We ran PET-OMat-S+D3(BJ) (machine-learned potential) on lanthanum lutetium oxide [P2₁/m] (+2.4% biaxial strain in the (100) plane) and found that its E_strain is 11.14 meV atom⁻¹ and its average in-plane normal stress (+ tensile, − compressive) is 4.995 GPa.
When Ag₄CuInSn₂ intermetallic [Pm] is calculated with PET-OMat-S (machine-learned potential), the Voigt–Reuss–Hill shear modulus is 12.75 GPa, the Hill Young's modulus E_H is 35.81 GPa, the Poisson's ratio (Voigt–Reuss–Hill average) is 0.404, the v_L (polycrystal) is 3.002 km s⁻¹, the S-wave velocity of the polycrystalline material is 1.205 km s⁻¹ and the elastic Debye temperature θ_D is 149.6 K.